DFT results

hexagonal Co (cobalt metal) (P63/mmc, #194), randomly placed Si atoms on Co sites, defect-to-lattice-site ratio 6.2:100, initial spin moments aligned parallel, no thermal displacements, directional average; LDA + Kubo-Greenwood on PBEsol geometries (remark: not checked against measurements; the extrapolation to zero broadening is over 20% unsure); residual resistivity ρ_↑ of the spin channel parallel to the initial magnetic moments: 28 μΩ cm; residual electrical resistivity of the down-spin subband alone (initial moments taken as spin up): 130 μΩ cm